DFT results

formula	space group	system	functional	remark	result
RuBi	Pnma	-	r²SCAN	-	volume 20.6 Å^3/atom
W2IrCo	P4/mmm	-	r²SCAN	-	near-Fermi-level density of states (DOS, window half-width ≈ 0.4 eV) 0.524 states/eV per atom
V6RhGa	Pm-3	-	TM	-	calculated band gap 0.00 eV
HfZrIn6	I4mm	1 + 1 superlattice	TM	doubtful: it includes the strain energy of another functional's geometry	ΔE_f -0.26 eV/atom